We ran r2SCAN+D3(BJ)-ATM on Sc2Al3AgSe8 [Imm2] and found that its E_form is -1.21 eV per atom.
When LaIrAl3 [I4mm, tetragonal] is calculated with N12, the E_form is -0.72 eV per atom.
When Pd3PtGeSi3 [P4mm] is calculated with HSE06, the E_form is -0.36 eV per atom.
When Au5In [R32, rhombohedral] is calculated with LDA (remark: doubtful: it includes the strain energy of another functional's geometry), the E_form is -0.08 eV per atom.
When LiRh2Al [Fm-3m] is calculated with LAK, the E_form is -0.71 eV per atom.
We ran r2SCAN+rVV10 on Ge4S3Se3Te2 [P3m1, trigonal] and found that its E_form is -0.13 eV per atom.
When Pd6Ag2B [Fm-3m, cubic] is calculated with BEEF-vdW, the E_form is -0.18 eV per atom.
When NaInSe2 [R-3m, rhombohedral] is calculated with PBEsol+D3(BJ), the E_form is -0.82 eV per atom.
When ScVO4 [Cmcm] is calculated with PBEsol, the E_form is -2.94 eV per atom.
We ran PET-MAD-S 1.6 (machine-learned potential) on FrTl2NbSe4 [I-42m] and found that its E_form is -0.92 eV per atom.
We ran PET-MAD-S 1.6 (machine-learned potential) on Y4N3 [Pm-3m, cubic] and found that its E_form is -1.67 eV per atom.
We ran r2SCAN on SrCu2SiSe2Te2 [C2, monoclinic] and found that its E_form is -0.67 eV per atom.
We ran SevenNet-l3i5 (machine-learned potential) on Ca2RhN2 [I4/mmm, tetragonal] and found that its E_form is -0.65 eV per atom.
When BaAg2SeTe [P3m1, trigonal] is calculated with HSE06, the E_form is -0.99 eV per atom.
When CoZnI3Br [P1, triclinic] is calculated with rVV10, the E_form is -0.66 eV per atom.
We ran LDA on Hf2SiS6 [P-31m, trigonal] (remark: doubtful: it includes the strain energy of another functional's geometry) and found that its E_form is -1.30 eV per atom.
When Ag6InSn [P-6m2, hexagonal] is calculated with LDA, the E_form is -0.05 eV per atom.
We ran rMS-RPBEl on Mg2Ge3 [Pnnm, orthorhombic] and found that its E_form is 0.05 eV per atom.
When MgCd3S3Se [Pm, monoclinic] is calculated with r2SCAN+D3(BJ)-ATM (remark: doubtful: it includes the strain energy of another functional's geometry), the E_form is -1.03 eV per atom.
We ran TPSS on WGeSi [I4mm] and found that its E_form is -0.19 eV per atom.
We ran HSE06 on Ag3CuNi2Sn2 [Amm2, orthorhombic] (remark: doubtful: it includes the strain energy of another functional's geometry) and found that its E_form is 0.06 eV per atom.
When TiCu3Ga4 [P4/mmm, tetragonal] is calculated with r2SCAN, the E_form is -0.15 eV per atom.
When CuHg2BS4 [I-4, tetragonal] is calculated with PET-OMat-S (machine-learned potential), the E_form is -0.22 eV per atom.
We ran LDA on BeCdHgS3 [P3m1, trigonal] and found that its E_form is -0.60 eV per atom.
We ran PET-MAD-S 1.6 (machine-learned potential) on Ga3AlP2As2 [Pmm2, orthorhombic] and found that its E_form is -0.52 eV per atom.
When vacancy-ordered double perovskite Cs2SnCl6 [Fm-3m, cubic] is calculated with PBEsol, the E_form is -1.59 eV per atom.
We ran r2SCAN+D3(BJ)-ATM on SbAlPAs [R3m, rhombohedral] and found that its E_form is -0.07 eV per atom.
We ran MS-PBEl on Ti4RuPd [P4/mmm, tetragonal] and found that its E_form is -0.53 eV per atom.
When Li2AlRhO4 [P2/m] is calculated with SevenNet-0 (machine-learned potential), the E_form is -1.99 eV per atom.
When pyrite-type CoPS is calculated with r2SCAN, the E_form is -0.62 eV per atom.
When LaPdP [I4_1md, tetragonal] is calculated with r2SCAN, the E_form is -1.42 eV per atom.
When Sc6AsPS4 [C2/m, monoclinic] is calculated with HSE06, the E_form is -1.93 eV per atom.